First-principles data

| Formula | Space group | Method | Result |
|---|---|---|---|
| GaGeNi | P4/nmm | PBEsol | elastic tensor component C33 261.0 GPa; elastic tensor component C44 63.58 GPa; unscreened plasma energy averaged over polarisation directions 5.565 eV; intraband plasma frequency ωp (E ∥ ab) 5.845 eV; Drude ħω_p (c-axis component) 4.956 eV; bulk resistivity × MFP, directional mean 11.15 10⁻¹⁶ Ω m² |
| LaAuGa2Al4 | P4/mmm | PBEsol | elastic tensor component C33 145.7 GPa; elastic tensor component C44 61.99 GPa; Voigt-Reuss-Hill Poisson ratio ν_VRH 0.297; longitudinal sound velocity vl (polycrystalline) 4.807 km s⁻¹; transverse wave speed cT in a polycrystalline solid 2.584 km s⁻¹; Debye temperature (elastic) 321.2 K |